Simulation summary

compound & system & method & remark & stable net charge for a Fermi energy anywhere between the band edges of the WS$_2$ monolayer [e] \\
\hline
H at an interstitial site near the interface between the WS$_2$ monolayer and its amorphous HfO$_2$ overlayer & host a-HfO$_2$, depth from interface 1: 6.0 Å, bonded neighbors: 1 O at q = +1, 2 Hf at q = -1 & HISS & one site in one model; shallow levels aren't counted; its depth differs with its charge & 1 \\